Simulation summary

LaScGe2O7 (C2); r²SCAN (remark: signs depend on the cell's orientation); nonlinear optical coefficient d22: -0.97 pm/V; nonlinear optical coefficient d16: -0.78 pm/V; nonlinear optical coefficient d14: -0.64 pm/V; nonlinear optical coefficient d23: 0.20 pm/V
FeS (Cmme), at 600 K; r2SCAN+rVV10; median mean free path of heat carriers: 27 nm; v_median of heat-carrying phonons: 3.0 km s⁻¹; median heat-carrier lifetime: 7.9 ps
CdBeSe2 (Pna21), at 600 K; r²SCAN; frequency below which phonons contribute 50% of κ_L: 30 cm^-1; frequency below which phonons contribute 90% of κ_L: 78 cm^-1
B2PrRu3 (P6/mmm, #191); r²SCAN; plasma frequency: 4.5 eV; rms Fermi velocity: 0.42 ×10⁶ m/s; ħω_ln: 15 meV; ħω̄_2: 25 meV; EPC constant λ × second moment of the phonon energy ⟨ω²⟩: 390 meV²; phonon energy at which the cumulative electron-phonon coupling λ(ω) reaches half its total: 16 meV
CuIr2La2 (Immm, #71); r²SCAN; ρ (I ∥ a) at room temperature: 29 μΩ cm; b-axis resistivity at room temperature: 62 μΩ cm; c-axis resistivity at room temperature: 50 μΩ cm
Mo2SeTe3 (P3m1, #156), at 600 K; r2SCAN+rVV10; cubic force at classical thermal amplitudes (% of harmonic): 19; 100 × τ_4ph⁻¹/τ_total⁻¹ for heat-carrying modes: 5; tunnelling contribution as a percentage of thermal conductivity: 1
WGe2 (Pnma); r2SCAN + SOC (remark: The undoped crystal's own electrons and holes change the coefficient by 10 μV/K or more up to 10²¹ per cm³ at 300 K, up to 10²¹ at 600 K and up to 10²¹ at 900 K, and the second set's often at heavier doping and lower temperature too. Those values hang on the overlap, and on giving electrons and holes the same relaxation time. HSE06 gives these bands no gap); relaxation-time-normalized electrical conductivity of the undoped crystal parallel to the c axis at room temperature: 40 ×10¹⁸ per Ω m s; relaxation-time-normalized electrical conductivity of the undoped crystal parallel to the c axis at 600 K: 40 ×10¹⁸ per Ω m s; relaxation-time-normalized electrical conductivity of the undoped crystal parallel to the c axis at 900 K: 42 ×10¹⁸ per Ω m s
potassium iron disulfide (C2/c, #15); r²SCAN (remark: without LO-TO splitting); ω_max(Γ): 390 cm^-1